First-principles data

Q: What does r²SCAN give for ZnO [F-43m]?
A: The mean electron mass is 0.18 electron masses.
As measured, ZnO (P63mc) has an electron mass of 0.28 m_e (density-of-states).

Q: What does GGA-PBEsol give for Al1 Cu1 Ti2 [No. 156]?
A: The bulk modulus is 118 GPa.